regular gallium-oxygen bond near the interface of amorphous HfO2 on amorphous InGa3Zn2O8, 2.2 Å into the amorphous InGa3Zn2O8 from interface 1, total charge 0, reaction: Ga-O + H2O → Ga-OH + H-O by HSE06 + transition-state theory with a kT/h prefactor (remark: one path at one site in one model; an end point may not be fully relaxed; may include a change elsewhere in the stack; not checked against measurements) → base-10 logarithm of the zero-point-corrected forward rate in s⁻¹ at 125 °C 5.9, base-10 logarithm of the zero-point-corrected forward rate in s⁻¹ at 400 °C 9.0, decadic logarithm of the ZPVE-corrected rate constant of the reverse reaction in s⁻¹ at 125 °C 6.6, decadic logarithm of the ZPVE-corrected rate constant of the reverse reaction in s⁻¹ at 400 °C 9.4
O vacancy near the interface of SiO2 on the polar faces of 4H-SiC, 0.9 Å into the amorphous SiO2 from interface 1, the Si face, (0001), of 4H-SiC against SiO2, total charge +1, reaction: Si-H-Si → Si-Si + H on a nearby anion by r2SCAN + transition-state theory with a kT/h prefactor (remark: one path at one site in one model; not checked against measurements) → base-10 logarithm of the zero-point-corrected forward rate in s⁻¹ at 125 °C -16.7, base-10 logarithm of the zero-point-corrected forward rate in s⁻¹ at 400 °C -4.3
V_O defect in the interface region of a-HfO2 on a-InGaZnO4, 2.6 Å into the amorphous InGaZnO4 from interface 2, total charge 0, reaction: the O vacancy + H2 → 2 H on its cations by HSE06 + transition-state theory with a kT/h prefactor (remark: one path at one site in one model; not checked against measurements) → base-10 logarithm of the zero-point-corrected forward rate in s⁻¹ at 125 °C 7.1, base-10 logarithm of the zero-point-corrected forward rate in s⁻¹ at 400 °C 9.7, decadic logarithm of the ZPVE-corrected rate constant of the reverse reaction in s⁻¹ at 125 °C -0.9, decadic logarithm of the ZPVE-corrected rate constant of the reverse reaction in s⁻¹ at 400 °C 5.0
non-defective In–O linkage near the a-SiO2/a-InGaZnO4 heterointerface (model 2), 0.4 Å into the amorphous SiO2 from interface 1, total charge 0, reaction: among the atoms of In-O + H2, a step that breaks H-H and forms In-H and O-H by r2SCAN+rVV10 + transition-state theory with a kT/h prefactor (remark: one path at one site in one model; a more direct path may be much lower; not checked against measurements) → base-10 logarithm of the zero-point-corrected forward rate in s⁻¹ at 125 °C -7.0, base-10 logarithm of the zero-point-corrected forward rate in s⁻¹ at 400 °C 1.4